[LAK on r2SCAN geometries] a-Ga2O3, Ga atom (bonded to 5 O; 3.71 Å from the defect) at interstitial H (charge -1; as H on metal; nearest metals Ga at 1.5 Å, Ga at 2.9 Å, Ga at 2.9 Å, Ga at 3.0 Å and Ga at 3.3 Å) (remark: such values missed their lab check; a learned potential made the glass; usually not the lowest form at this charge; the sign means little, as η is near 1): ⁷¹Ga quadrupolar coupling constant C_Q = -23.5 MHz
[LAK on r2SCAN geometries] amorphous multicomponent oxide with In, Ga and Zn cations in a mole ratio of 2:3:1, Ga atom (bonded to 4 O; 3.32 Å from the defect) at interstitial H (charge +1; as a hydroxyl; nearest metals In at 2.7 Å, In at 2.8 Å, In at 2.9 Å, In at 2.9 Å and In at 3.0 Å) (remark: such values missed their lab check; a learned potential made the glass): ⁷¹Ga quadrupolar coupling constant C_Q = 11.8 MHz
[HSE06 on r2SCAN geometries] a-InGaZnO4, Ga atom (bonded to 4 O; 3.75 Å from the defect) at an O vacancy (charge +2; the missing O was bonded to 1 In and 3 Zn; nearest metals Zn at 2.2 Å, In at 2.2 Å, Zn at 2.4 Å, Zn at 2.5 Å and Zn at 3.3 Å) (remark: such values missed their lab check; a learned potential made the glass): ⁷¹Ga quadrupolar coupling constant C_Q = -7.8 MHz
[HSE06 on r2SCAN geometries] amorphous In-Ga-Zn oxide (In:Ga:Zn = 3:1:1), Ga atom (bonded to 4 O; to 5 O without the defect; 2.30 Å from the defect) at an O vacancy (charge +2; the missing O was bonded to 1 In and 2 Ga; nearest metals Ga at 2.0 Å, In at 2.1 Å, Ga at 2.3 Å, Zn at 2.7 Å and In at 3.4 Å) (remark: such values missed their lab check; a learned potential made the glass): ⁷¹Ga quadrupolar coupling constant C_Q = -14.4 MHz
[DFT-r2SCAN] amorphous multicomponent oxide with In, Ga and Zn cations in a mole ratio of 1:4:1, Ga atom (bonded to 5 O at 1.87 to 2.15 Å), undefected host, quenched structure no. 1 (remark: such values missed their lab check; a learned potential made the glass): ⁷¹Ga quadrupolar coupling constant C_Q = 14.7 MHz, η (EFG) = 0.66
[HSE06 on r2SCAN geometries] amorphous multicomponent oxide with In, Ga and Zn cations in a mole ratio of 5:1:6, Ga atom (bonded to 4 O; 2.91 Å from the defect) at an O vacancy (charge +2; the missing O was bonded to 1 In, 1 Ga and 2 Zn; nearest metals In at 2.2 Å, Zn at 2.6 Å, Zn at 2.8 Å, Ga at 2.9 Å and Zn at 3.0 Å) (remark: such values missed their lab check; a learned potential made the glass; the structure isn't a minimum in HSE06): ⁷¹Ga quadrupolar coupling constant C_Q = 20.3 MHz
[DFT-r2SCAN] amorphous In-Ga-Zn oxide (In:Ga:Zn = 3:1:2), Ga atom (bonded to 4 O; 3.16 Å from the defect) at interstitial H (charge +1; as a hydroxyl; nearest metals Zn at 2.4 Å, In at 2.5 Å, In at 2.7 Å, Ga at 3.0 Å and In at 3.0 Å) (remark: such values missed their lab check; a learned potential made the glass): ⁷¹Ga quadrupolar coupling constant C_Q = -16.0 MHz, η (EFG) = 0.42
[LAK on r2SCAN geometries] amorphous multicomponent oxide with In, Ga and Zn cations in a mole ratio of 2:1:1, Ga atom (bonded to 4 O at 1.80 to 1.89 Å), undefected host, quenched structure no. 5 (remark: such values missed their lab check; a learned potential made the glass): ⁷¹Ga quadrupolar coupling constant C_Q = -11.1 MHz
[DFT-r2SCAN] amorphous Ga-Zn oxide (Ga:Zn = 5:1), Ga atom (bonded to 4 O; 3.49 Å from the defect) at an O vacancy holding one H (charge +1; as H on metal; the missing O was bonded to 3 Ga; nearest metals Ga at 1.7 Å, Ga at 1.8 Å, Ga at 2.2 Å, Ga at 3.5 Å and Ga at 3.5 Å) (remark: such values missed their lab check; a learned potential made the glass): ⁷¹Ga quadrupolar coupling constant C_Q = -15.3 MHz, η (EFG) = 0.58
[DFT-r2SCAN] amorphous multicomponent oxide with In, Ga and Zn cations in a mole ratio of 1:3:2, Ga atom (bonded to 5 O; to 6 O without the defect; 3.88 Å from the defect) at interstitial H (charge -1; as H on metal; nearest metals In at 1.8 Å, Zn at 2.0 Å, In at 2.8 Å, Ga at 2.9 Å and Zn at 3.2 Å) (remark: such values missed their lab check; a learned potential made the glass; usually not the lowest form at this charge): ⁷¹Ga quadrupolar coupling constant C_Q = 19.9 MHz, η (EFG) = 0.41
[LAK on r2SCAN geometries] amorphous In-Ga oxide (In:Ga = 1:1), Ga atom (bonded to 4 O; 3.99 Å from the defect) at interstitial H (charge +1; as a hydroxyl; nearest metals Ga at 2.4 Å, In at 2.6 Å, Ga at 2.9 Å, In at 3.0 Å and In at 3.2 Å) (remark: such values missed their lab check; a learned potential made the glass): ⁷¹Ga quadrupolar coupling constant C_Q = -18.8 MHz
[LAK on r2SCAN geometries] amorphous multicomponent oxide with In, Ga and Zn cations in a mole ratio of 1:1:2, Ga atom (neighbours O at 1.80, 1.80, 1.85 and 1.91 Å; nearest metal Zn at 2.98 Å; 2.42 Å from the defect) at interstitial H (charge +1; as a hydroxyl; nearest metals Ga at 2.4 Å, Zn at 2.5 Å, Ga at 3.2 Å, In at 3.3 Å and In at 3.6 Å) (remark: such values missed their lab check; a learned potential made the glass; the sign means little, as η is near 1): ⁷¹Ga quadrupolar coupling constant C_Q = 15.9 MHz, η (EFG) = 0.98
[LAK on r2SCAN geometries] amorphous multicomponent oxide with In, Ga and Zn cations in a mole ratio of 3:2:1, Ga atom (bonded to 4 O; 3.70 Å from the defect) at an O vacancy (charge +2; the missing O was bonded to 3 In and 1 Ga; nearest metals In at 2.1 Å, In at 2.5 Å, In at 2.5 Å, Ga at 2.8 Å and Ga at 3.7 Å) (remark: such values missed their lab check; a learned potential made the glass): ⁷¹Ga quadrupolar coupling constant C_Q = -19.5 MHz
[LAK on r2SCAN geometries] amorphous multicomponent oxide with In, Ga and Zn cations in a mole ratio of 1:2:1, Ga atom (bonded to 5 O; 3.27 Å from the defect) at an O vacancy (charge +2; the missing O was bonded to 2 Ga and 1 Zn; nearest metals Zn at 2.1 Å, Ga at 2.7 Å, Ga at 2.9 Å, Ga at 3.3 Å and Ga at 3.3 Å) (remark: such values missed their lab check; a learned potential made the glass; includes a lasting rearrangement of the glass): ⁷¹Ga quadrupolar coupling constant C_Q = 11.0 MHz
[DFT-r2SCAN] amorphous multicomponent oxide with In, Ga and Zn cations in a mole ratio of 1:1:4, Ga atom (bonded to 4 O; 3.93 Å from the defect) at an O vacancy (charge 0; the missing O was bonded to 1 In, 1 Ga and 1 Zn; nearest metals In at 1.1 Å, Zn at 1.8 Å, Ga at 2.9 Å, Zn at 3.1 Å and Zn at 3.3 Å) (remark: such values missed their lab check; a learned potential made the glass): ⁷¹Ga quadrupolar coupling constant C_Q = -15.0 MHz, η (EFG) = 0.60
[HSE06 on r2SCAN geometries] amorphous In-Ga-Zn oxide (In:Ga:Zn = 2:2:1), Ga atom (bonded to 5 O; to 4 O without the defect; 3.98 Å from the defect) at interstitial H (charge -1; as H on metal; nearest metals Zn at 1.6 Å, In at 2.0 Å, In at 3.3 Å, Ga at 3.4 Å and In at 3.6 Å) (remark: such values missed their lab check; a learned potential made the glass; usually not the lowest form at this charge; includes a lasting rearrangement of the glass): ⁷¹Ga quadrupolar coupling constant C_Q = 8.5 MHz